AsS2Sn6Te3 (C2/m); GGA-PBEsol; density of states within about 0.4 eV of the Fermi level 0.325 states/eV per atom; shear modulus (Hill average) 24.29 GPa; Young's modulus (Hill average) 63.50 GPa; Poisson's ratio (Hill average) 0.307; longitudinal speed of sound in a polycrystal 3.714 km/s; transverse speed of sound in a polycrystal 1.959 km/s
CSScY (P63mc), N_C, substitution level 1/8; r²SCAN; substitution energy -2.53 eV
Mg-Cu-Zn compound Mg4CuZn (I422); mBEEF (remark: doubtful); density of states within about 0.2 eV of the Fermi level 0.304 states/eV per atom
MnRh4AuGa2 (P4/mmm), neutral Mn vacancy, 32-atom cell; GGA-PBEsol; mean outward shift of the defect site's first shell of neighbours -0.001 Å; largest shift of a host atom 0.063 Å
AgBiSBr2 (Cmcm), neutral Bi-on-Ag antisite, 30-atom cell, from the pure elements; r²SCAN+D3(BJ) (remark: doubtful); formation energy 1.52 eV
WMo6 (I4/mmm), (101) surface, 9.3 Å film; optB88-vdW (remark: doubtful: it includes the strain energy of another functional's geometry); surface energy 3.45 J/m²
LaYCo4 (Pmmm), Rh substituting for Co (site 2 of 2), 1 in 16; r²SCAN (remark: doubtful); substitution energy -0.96 eV
antifluorite CMg2, (111) slab, 12.5 Å slab; BEEF-vdW; ionization potential 3.18 eV
CN2Nb2W (P-6m2), S_N, substitution level 1/8; r²SCAN-L (remark: doubtful: it includes the strain energy of another functional's geometry); substitution energy 2.13 eV
Y-Pt-Ag compound Y3Pt2Ag3 (P-62m); GGA-PBEsol; density of states within about 0.4 eV of the Fermi level 0.578 states/eV per atom
ZrPtSe2Te2 (P3m1), I substituting for Se (next to 3 Zr), 1 in 8; HSE06+D3(BJ); density of states within about 0.4 eV of the Fermi level 0.206 states/eV per atom
sodium phosphide NaP, slab cut parallel to the (001) plane, approximately 10 Å thick; HSEsol; ionization potential 2.96 eV